## SiCl4 adsorbed on the Si-terminated TiSi(210) surface (b < c < a)
rev-vdW-DF2 results
shortest adsorbate-to-substrate Cl–Ti bond distance: 2.72 Å
d_max(Cl-Si) within the adsorbate: 2.09 Å

## SiMe2Cl2 adsorbed on bare C54-TiSi2(001), coverage 0.64 × 10¹⁴ cm⁻², molecular state
rev-vdW-DF2 results
remark: the thin slab distorts; the surface is metastable, as it has a lower form; at best metastable, as a reacted form is lower in r2SCAN+rVV10
shortest Cl(adsorbate)-Ti(surface) bond length: 2.73 Å

## SiCl4 adsorbed on bare anatase TiO2(001), coverage 0.78 per nm², intact
r²SCAN+rVV10 results
remark: the real surface's reconstruction is left out; at best metastable, as a reacted form is lower in r2SCAN+rVV10
shortest Cl(adsorbate)-Ti(surface) bond length: 2.42 Å
shortest Si(adsorbate)-O(surface) bond length: 1.63 Å
largest Si-Cl bond length change, adsorbed minus free molecule: 0.288 Å